First-principles data

Calculations on Si-O hydrolysis aided by H2NCH2CH2NH2 (aqueous, SiO2 modeled as the cluster Si(OH)2F-OSi(OH)3) (with 3 extra explicit water molecules and 1 M etchant, via an associative route) with r2SCAN-D4/SMD//B3LYP-D4 (remark: this method missed its lab check) yield a ΔG‡(25 °C, largest rise from reactants or any earlier minimum) of 48.3 kJ/mol and a log10 of the pseudo-first-order Eyring rate constant per bond in s⁻¹ at 25 °C and 1 mol/L etchant of 4.3.